Calculated properties

Al(C₂H₅)Cl₂(ads) on Ni₂Al₃(101̄1) with Al termination; detailed balance with unit sticking on RPBE//rev-vdW-DF2 (remark: the same calculation in rev-vdW-DF2 missed its lab check on binding energies); log10 of the rate constant for desorption in s⁻¹ at 200 °C 1.4; log10 of the rate constant for desorption in s⁻¹ at 300 °C 4.2; log10 of the rate constant for desorption in s⁻¹ at 400 °C 6.1
CH₃CH₂CH₃(ads) on NiAl(100) with Al termination; detailed balance with unit sticking on rev-vdW-DF2 (remark: this method missed its lab check on binding energies); log10 of the rate constant for desorption in s⁻¹ at 200 °C 12.3; log10 of the rate constant for desorption in s⁻¹ at 300 °C 12.6; log10 of the rate constant for desorption in s⁻¹ at 400 °C 12.9
cyclic C(CH₃)(SiH₃)CHCHCHCH adsorbed on the Si-terminated HfSi(210) surface (lattice parameters b < c < a); detailed balance with unit sticking on rev-vdW-DF2 (remark: this method missed its lab check on binding energies); log10 of the rate constant for desorption in s⁻¹ at 200 °C -2.2; log10 of the rate constant for desorption in s⁻¹ at 300 °C 1.4; log10 of the rate constant for desorption in s⁻¹ at 400 °C 3.9
BF3 adsorbed on Ir(100); detailed balance with unit sticking on optB88-vdW//rev-vdW-DF2 (remark: the same calculation in rev-vdW-DF2 missed its lab check on binding energies); log10 of the rate constant for desorption in s⁻¹ at 200 °C 12.2; log10 of the rate constant for desorption in s⁻¹ at 300 °C 12.4; log10 of the rate constant for desorption in s⁻¹ at 400 °C 12.6
Al(N(CH3)2)I2 adsorbed on Al/Cu-terminated θ-CuAl2(101); detailed balance with unit sticking on rev-vdW-DF2 (remark: this method missed its lab check on binding energies); log10 of the rate constant for desorption in s⁻¹ at 200 °C -5.3; log10 of the rate constant for desorption in s⁻¹ at 300 °C -1.2; log10 of the rate constant for desorption in s⁻¹ at 400 °C 1.7
Al(N(CH3)2)2(CH3) adsorbed on Al-terminated Al3Ta(110); detailed balance with unit sticking on rev-vdW-DF2 (remark: this method missed its lab check on binding energies); log10 of the rate constant for desorption in s⁻¹ at 400 °C -0.6
CH3NCH2 adsorbed on Si-terminated Mo5Si3(110); detailed balance with unit sticking on rev-vdW-DF2 (remark: this method missed its lab check on binding energies); log10 of the rate constant for desorption in s⁻¹ at 200 °C -5.1; log10 of the rate constant for desorption in s⁻¹ at 300 °C -1.0; log10 of the rate constant for desorption in s⁻¹ at 400 °C 1.9
Al(CH3CH(CH2)CH3)2(MeCp) adsorbed on Al-terminated D023-ZrAl3(110); detailed balance with unit sticking on r2SCAN+rVV10//rev-vdW-DF2 (remark: the same calculation in rev-vdW-DF2 missed its lab check on binding energies); log10 of the rate constant for desorption in s⁻¹ at 200 °C 5.6; log10 of the rate constant for desorption in s⁻¹ at 300 °C 8.0; log10 of the rate constant for desorption in s⁻¹ at 400 °C 9.6
SiF₂ adsorbed at the Si-terminated ZrSi₂(021) surface, indexed with c < a < b; detailed balance with unit sticking on RPBE//rev-vdW-DF2 (remark: the same calculation in rev-vdW-DF2 missed its lab check on binding energies); log10 of the rate constant for desorption in s⁻¹ at 200 °C -0.5; log10 of the rate constant for desorption in s⁻¹ at 300 °C 2.5; log10 of the rate constant for desorption in s⁻¹ at 400 °C 4.5
SiHF₃/CoSi₂(110) with mixed Co/Si termination; detailed balance with unit sticking on rev-vdW-DF2 (remark: this method missed its lab check on binding energies); log10 of the rate constant for desorption in s⁻¹ at 200 °C 13.3; log10 of the rate constant for desorption in s⁻¹ at 300 °C 13.5; log10 of the rate constant for desorption in s⁻¹ at 400 °C 13.6
SiBr₃N(CH₃)₂/C54-TiSi₂(131) (Si/Ti-terminated, axis convention a < b < c); detailed balance with unit sticking on optB88-vdW//rev-vdW-DF2 (remark: the same calculation in rev-vdW-DF2 missed its lab check on binding energies; some starts fell apart, so it may be short-lived); log10 of the rate constant for desorption in s⁻¹ at 200 °C 2.7; log10 of the rate constant for desorption in s⁻¹ at 300 °C 5.3; log10 of the rate constant for desorption in s⁻¹ at 400 °C 7.1
adsorbed W(C₆H₆)₂ on W(110); detailed balance with unit sticking on r2SCAN+rVV10//rev-vdW-DF2 (remark: the same calculation in rev-vdW-DF2 missed its lab check on binding energies); log10 of the rate constant for desorption in s⁻¹ at 200 °C -7.7; log10 of the rate constant for desorption in s⁻¹ at 400 °C -0.7
CH₃I adsorbed on Al/Cu-terminated η2-CuAl(001) (axes b < c < a); detailed balance with unit sticking on r2SCAN+rVV10//rev-vdW-DF2 (remark: the same calculation in rev-vdW-DF2 missed its lab check on binding energies); log10 of the rate constant for desorption in s⁻¹ at 200 °C 8.8; log10 of the rate constant for desorption in s⁻¹ at 300 °C 9.7; log10 of the rate constant for desorption in s⁻¹ at 400 °C 10.4
CH₂CHCHCH₂/HfN(100) with mixed Hf/N termination; detailed balance with unit sticking on optB88-vdW//rev-vdW-DF2 (remark: the same calculation in rev-vdW-DF2 missed its lab check on binding energies); log10 of the rate constant for desorption in s⁻¹ at 200 °C -9.3; log10 of the rate constant for desorption in s⁻¹ at 300 °C -4.6; log10 of the rate constant for desorption in s⁻¹ at 400 °C -1.3
SiF₃CH₃/Ti₅Si₃(0001) with mixed Si/Ti termination; detailed balance with unit sticking on r2SCAN+rVV10//rev-vdW-DF2 (remark: the same calculation in rev-vdW-DF2 missed its lab check on binding energies; run without spin, with rev-vdW-DF2's change with spin added; the program warned about an electronic state); log10 of the rate constant for desorption in s⁻¹ at 200 °C 1.3; log10 of the rate constant for desorption in s⁻¹ at 300 °C 4.0; log10 of the rate constant for desorption in s⁻¹ at 400 °C 5.9
RuF5 adsorbed on Al/Ru-terminated RuAl(110); detailed balance with unit sticking on r2SCAN+rVV10//rev-vdW-DF2 (remark: the same calculation in rev-vdW-DF2 missed its lab check on binding energies; the slab's lower magnetic state isn't used); log10 of the rate constant for desorption in s⁻¹ at 200 °C -40.4; log10 of the rate constant for desorption in s⁻¹ at 300 °C -30.3; log10 of the rate constant for desorption in s⁻¹ at 400 °C -23.2
SiH2Cl2 adsorbed on Rh(100); detailed balance with unit sticking on rev-vdW-DF2 (remark: this method missed its lab check on binding energies; some starts fell apart, so it may be short-lived); log10 of the rate constant for desorption in s⁻¹ at 200 °C 9.5; log10 of the rate constant for desorption in s⁻¹ at 300 °C 10.5; log10 of the rate constant for desorption in s⁻¹ at 400 °C 11.2
SiI3N(C(CH3)(NCH3))(CH3) adsorbed on Ni/Si-terminated NiSi(010) (axes b < a < c); detailed balance with unit sticking on r2SCAN+rVV10//rev-vdW-DF2 (remark: the same calculation in rev-vdW-DF2 missed its lab check on binding energies; a lower, chelated state may have been missed); log10 of the rate constant for desorption in s⁻¹ at 200 °C -2.8; log10 of the rate constant for desorption in s⁻¹ at 300 °C 1.4; log10 of the rate constant for desorption in s⁻¹ at 400 °C 4.3
adsorbed CH₃NCH₂ on Pt(111); detailed balance with unit sticking on r2SCAN+rVV10//rev-vdW-DF2 (remark: the same calculation in rev-vdW-DF2 missed its lab check on binding energies); log10 of the rate constant for desorption in s⁻¹ at 200 °C -2.1; log10 of the rate constant for desorption in s⁻¹ at 300 °C 1.5; log10 of the rate constant for desorption in s⁻¹ at 400 °C 3.9